{"compound": "F2 adsorbed on the bare (111) facet of Ni", "system": "coverage 1.20 per nm², reacted: split into 2 × F (on Ni), 1 F-F bond opened", "method": "vdW-DF2", "shortest bond from adsorbate F to surface Ni [Å]": 2.04}